{"compound": "reaction MoH2Cp2* → MoHCp2* + H* on Si-terminated tetragonal MoSi2(112) precovered with 4.8 I per nm²", "system": "lateral cell area: 1.65 nm²", "method": "optB88-vdW//rev-vdW-DF2", "remark": "the same calculation in rev-vdW-DF2 missed its lab check on clean surfaces' barriers; the surface itself rearranges; the layer rearranges into a higher form than its reference, and a lower one may exist; any barrier to entering the layer is left out", "energy of the transition state relative to the gas-phase reactant [eV]": -0.28}
{"compound": "gaseous SnMeCl2", "system": "name: dichloro(methyl)tin", "method": "binary-encounter-Bethe (BEB) theory on G0W0 levels//ωB97X-D3(BJ)", "remark": "this method missed its lab check", "peak total electron-impact ionization cross section [Å²]": 14.3}
{"compound": "a-InZnO (In:Zn = 1:1)", "system": "O atom (bonded to 2 In and 2 Zn; 3.36 Å from the defect) at interstitial H (charge -1; as a hydroxyl; nearest metals In at 2.2 Å, Zn at 2.3 Å, Zn at 2.3 Å, Zn at 2.5 Å and Zn at 2.8 Å)", "method": "r2SCAN", "remark": "not checked against measurements; a learned potential made the glass; it may ionize in a larger cell; metals trap two of the electrons, and in HSE06 such forms are almost never as stable as charge +1; without the cell's charged background, about 0.2 eV higher per unit of positive charge; with the core hole its sign may differ", "initial-state O 1s binding-energy shift (relative to its element's mean in the defect-free film) [eV]": 0.28, "initial-state O 1s binding-energy shift (relative to the same atom without the defect) [eV]": -0.03}
{"compound": "an extra Ga atom in amorphous LaAlO3", "system": "mean over cells' lowest sites", "method": "PBEsol on r²SCAN geometries", "remark": "not checked against measurements; a learned potential made the glass", "transition level above valence band (+3/+1) [eV]": 2.05}
{"compound": "PtSSe (S-Pt-Se from the bottom) on ZrS₂ bilayer with both layers on AbC sites", "system": "registry given bottom first, anions in caps, strained to a shared lattice constant a", "method": "HSE06 on r²SCAN+rVV10 geometries", "remark": "not checked against measurements", "valence band maximum relative to the vacuum above (at 0.24 of the way from Γ to K) [eV]": -5.932, "share of the valence band maximum on layer 1 from the bottom [%]": 20, "share of the valence band maximum on layer 2 from the bottom [%]": 80, "conduction band minimum relative to the vacuum above (at M) [eV]": -4.498, "share of the conduction band minimum on layer 1 from the bottom [%]": 99, "share of the conduction band minimum on layer 2 from the bottom [%]": 1}
{"compound": "amorphous indium gallium zinc oxide with an atomic ratio of In:Ga:Zn = 1:4:1", "system": "O atom (bonded to 3 Ga; 2.89 Å from the defect) at interstitial H (charge -1; as a hydroxyl; nearest metals Zn at 2.4 Å, Ga at 2.4 Å, Ga at 2.4 Å, Ga at 2.5 Å and Ga at 2.7 Å)", "method": "HSE06 on r²SCAN geometries", "remark": "such values missed their lab check; a learned potential made the glass; metals trap two of the electrons, and in HSE06 such forms are almost never as stable as charge +1; includes a lasting rearrangement of the glass", "quadrupole coupling C_Q of ¹⁷O [MHz]": 5.59}
{"compound": "AlH3(N(CH3)3) adsorbed on Al-terminated Al3Ta(110) precovered with 8.6 CH3O per nm²", "system": "lateral cell area: 1.4 nm²", "method": "rev-vdW-DF2", "remark": "this method missed its lab check on clean surfaces; an adsorbed state may be short-lived; it may split as it lands; the layer has a lower arrangement that the search missed", "adsorption energy (negative if bound) [eV]": -0.34}
{"compound": "amorphous In-Ga-Zn oxide (In:Ga:Zn = 5:1:3)", "system": "O atom (bonded to 3 In and 1 Ga; to 2 In and 1 Ga without the defect; 2.84 Å from the defect) at interstitial H (charge -1; as H on metal; nearest metals Zn at 1.7 Å, In at 1.9 Å, In at 2.7 Å, In at 3.3 Å and Ga at 3.3 Å)", "method": "r2SCAN", "remark": "not checked against measurements; a learned potential made the glass; usually not the lowest form at this charge; without the cell's charged background, about 0.2 eV higher per unit of positive charge; with the core hole its sign may differ", "initial-state O 1s binding-energy shift (relative to its element's mean in the defect-free film) [eV]": 0.01, "initial-state O 1s binding-energy shift (relative to the same atom without the defect) [eV]": -0.17}
{"compound": "single Ag adatom on clean MgO(100)", "method": "PBEsol", "remark": "the same calculation in r2SCAN+rVV10 missed its lab check on metal adatoms", "adsorption energy from the free atom (negative if bound) [eV]": -0.629}
{"compound": "reaction Co(CO)₃(NO)* → Co(CO)₃* + NO* on Co/Si-terminated CoSi(100) precovered with 4.3 I per nm²", "system": "lateral cell area: 1.17 nm²", "method": "harmonic transition-state theory on RPBE//rev-vdW-DF2", "remark": "the surface itself rearranges; an adsorbed state may be short-lived; may be too fast, as any rise to the separated fragments isn't counted; the reactant is unbound in this method, so this means little", "log10 of the forward rate constant in s⁻¹ (200 °C)": 13.0, "log10 of the forward rate constant in s⁻¹ (300 °C)": 13.1, "log10 of the forward rate constant in s⁻¹ (400 °C)": 13.1}
{"compound": "suspended 6-cation-layer-thick membrane cut parallel to the (010) plane of polar orthorhombic HfO₂ (Pmn2_1)", "system": "reference cell for hkl: 3.4 × 5.1 × 3.8 Å, adsorbate loading per face: 1 H₂O per 26 Å²", "method": "r²SCAN+rVV10", "remark": "not checked against measurements", "energy relative to the bulk monoclinic (P21/c) phase and free H2O at 0 K [meV per cation]": 257.9, "energy of the crystal that it was cut from relative to the bulk monoclinic (P21/c) phase [meV per cation]": 109.9}
{"compound": "a-InZnO (In:Zn = 2:1)", "system": "Zn atom (bonded to 4 O; 2.61 Å from the defect) at interstitial H (charge -1; as a hydroxyl; nearest metals In at 2.4 Å, In at 2.5 Å, In at 2.6 Å, Zn at 2.6 Å and In at 2.9 Å)", "method": "HSE06 on r²SCAN geometries", "remark": "such values missed their lab check; a learned potential made the glass; the structure isn't a minimum in HSE06; it may ionize in a larger cell; metals trap two of the electrons, and in HSE06 such forms are almost never as stable as charge +1; includes a lasting rearrangement of the glass; the sign means little, as η is near 1", "quadrupole coupling C_Q of ⁶⁷Zn [MHz]": 16.4}
{"compound": "the reactant complex of the gas-phase abstraction Al(CH3)2Cl + CF3 → Al(CH2)(CH3)Cl + CHF3", "system": "doublet", "method": "ωB97X-D3(BJ)", "entropy at 298 K and 1 bar relative to the separated reactants [J/(mol K)]": -146.6, "Al-C distance (additional bond between the two reactants) [Å]": 2.62, "Al-C Mayer bond order (additional bond between the two reactants)": 0.18, "total Hirshfeld charge on the first reactant's atoms [e]": -0.15, "net spin population on the first reactant's atoms": 0.15}
{"compound": "Sc-doped polar orthorhombic ZrO₂ (Pca2₁) with Sc on 12.5% of cation sites and charge-compensating vacancies on 3.12% of O sites", "system": "0% biaxial strain relative to the polar phase's (111) plane, lowest-energy orientation for this phase, one Zr₂₈Sc₄O₆₂ SQS cell", "method": "r²SCAN+rVV10", "remark": "not checked against measurements; the best-oriented polar phase is strongly distorted", "shortest edge of the pseudocubic cell [Å]": 5.065, "middle edge of the pseudocubic cell [Å]": 5.107, "longest edge of the pseudocubic cell [Å]": 5.233}
{"compound": "TiAlN2", "space_group": "I41/amd", "system": "He migration by the interstitial mechanism, at the highest saddle for diffusion along [001], He next to 2 Al and 2 Ti and 3 N", "method": "r2SCAN", "vibrational energy ħω of He in the fixed host (lower of two modes across the path) [meV]": 105, "vibrational energy ħω of He in the fixed host (higher of two modes across the path) [meV]": 129}
{"compound": "the reaction O2* → 2 O* on Ru(0001) precovered with 5.9 CH3 per nm²", "system": "1.02 nm² cell", "method": "RPBE//rev-vdW-DF2", "reverse activation barrier from the separately adsorbed products [eV]": 3.24}
{"compound": "hexagonal vanadium aluminium carbide", "space_group": "P6₃/mmc, hexagonal", "system": "B bound to the V vacancy, B neighboring 3 C, incl. V vacancy formation, μ_B from B₂H₆ with H₂ as product, μ_V from pure V", "method": "r²SCAN+rVV10 on rescaled r²SCAN geometries", "remark": "not checked against measurements", "solution energy (without zero-point energy) [eV]": 3.83, "solution energy (with zero-point energy from r2SCAN) [eV]": 3.50}
{"compound": "monoclinic zirconium oxide", "system": "osmium substitutional on zirconium (OsZr), charge -1, spin 1/2, about C1 symmetry, nucleus: O with 3 Zr at 2.09 to 2.15 Å, 2.74 Å from the atom with the most spin", "method": "PBEsol on HSE06 geometries", "isotropic ¹⁷O hyperfine coupling a [MHz]": -29.7, "axial ¹⁷O hyperfine coupling b (A∥ = a + 2b) [MHz]": -7.02, "quadrupole coupling eQVzz/h of ¹⁷O [MHz]": 0.95, "net spin on the atom (in its Voronoi cell) [electrons]": 0.055}
{"compound": "GaN(10-10) with 1 ML of NH₂ on Ga and 1 ML of H on N (1 ML = one per top-layer atom of that element)", "system": "C atom (in CH5GaN; bonded to 3 H and Ga) of the adsorbed product of the step N-GaMe2* + NH3 → N-GaMe(NH2)* + CH4 (earlier: GaMe3 binds at N-H and loses Me as CH4), adsorption density 1.01 nm⁻²", "method": "HSE06 ΔSCF on r²SCAN+rVV10 geometries", "remark": "not checked against measurements; the product may have lower forms", "core-level C 1s binding-energy shift (relative to C bonded to 3 H and Ga in gaseous GaMe3) [eV]": -1.38}
{"compound": "β-Ga2O3", "space_group": "C2/m", "system": "Si on Ga's site next to interstitial O, charge +1, at a 4-fold site of Ga and a 3-fold site of O, Cs symmetry, local vibrational mode: the 4th highest of 5, shared by the defect's Si and O", "method": "r2SCAN", "remark": "its lab check passed, but had no case like this", "harmonic wavenumber [cm-1]": 906, "harmonic wavenumber (³⁰Si in place of ²⁸Si at the defect's Si) [cm-1]": 896, "harmonic wavenumber (¹⁸O in place of ¹⁶O at the defect's O) [cm-1]": 895, "harmonic wavenumber (¹⁸O in place of ¹⁶O at an O 1.64 Å from the defect's Si) [cm-1]": 889}
{"compound": "Al(C₂H₅)₃(ads) → Al(C₂H₅)₂(ads) + C₂H₅(ads) on Al₃Ti(110) (Al termination, Cl precoverage 10.0 nm⁻²)", "system": "lateral cell area: 1.4 nm²", "method": "optB88-vdW//rev-vdW-DF2", "remark": "the same calculation in rev-vdW-DF2 missed its lab check on clean surfaces' barriers; the layer has a lower arrangement that the search missed; the surface itself rearranges; may include a further rebuilding of the surface; no saddle was found on the path", "energy of the proposed path's top relative to the gas-phase reactant [eV]": -0.40}
{"compound": "amorphous-phase La₂Si₂O₇", "system": "one Kr atom", "method": "r²SCAN+rVV10", "remark": "not checked against measurements; a learned potential made the glass; in some cells counted from a lower form of the glass", "solution energy at the lowest site (from the free gas, negative if bound, median over 5 cells) [eV]": 0.37, "solution energy at the lowest site with zero-point energy (from the free gas, negative if bound, median over 5 cells) [eV]": 0.39}
{"compound": "cubic scandium(III) oxide", "system": "nitrogen substitutional on oxygen (NO), net magnetization 1 μB (q = +4), 2 μB (q = +3), metastable geometry for q = +4", "method": "HSE06", "remark": "may be a broken-symmetry spin state; one charge is never the lowest (negative U); an unsure charge correction; one charge would lose its carrier to a band; such energies were too low in their lab check", "vertical emission energy if radiative (electron capture at charge +4) [eV]": 4.34, "vertical photoionization energy (hole release from charge +4) [eV]": 1.37}
{"compound": "anatase titanium(IV) oxide", "system": "zinc substitutional on titanium (ZnTi), overall spin moment 1 μB when the defect charge is -1, 0 μB when it is -2", "method": "HISS", "remark": "one charge is never the lowest (negative U)", "mass-weighted displacement ΔQ between the charge states (-1/-2) [amu^½ Å]": 2.76, "largest displacement of an atom between the charge states (-1/-2) [Å]": 0.24}